Calculated properties

compound	space group	system	lab value	method	me* [m_0]
β-GaN	-	uniaxial strain ∥ [001]: +2.25%, transverse dimensions constant	unstrained GaN (zincblende, F-43m): electron mass 0.15 m_e (band edge)	r2SCAN+D3(BJ)	0.16
cubic CsGeBr3	Pm-3m	-	-	PBE	0.14
Sr3SiSe	P3m1	at 2 GPa	-	PBE+D3(BJ)	0.30
Al8As7Sb	Pm	+2.4% uniaxial strain along [010]	-	TPSS	0.31